- CuLaO3 (Ama2, no. 40): r2SCAN static εr 13.7
- Ge2S4Si (P21/c, no. 14): r2SCAN and r2SCAN+rVV10 static εr 11.7
- C5H12CdCl3N (Cc, no. 9): r2SCAN and r2SCAN+rVV10 static εr 4.7
- MnO8P2Sr (C2/m, no. 12): r2SCAN+U and HSE06 static εr 12.7
- triclinic hilgardite (Ca2B5O9Cl·H2O) (P1, no. 1): r2SCAN static εr 8.3
- MnF2 (Pbcn): r2SCAN+U and HSE06 static εr 8.0
- BaAg2NiF6 (P21/c): r2SCAN+U and HSE06 static εr 12.8
- Bi2F2O9Rb2Se3 (Cm, no. 8): r2SCAN static εr 23.1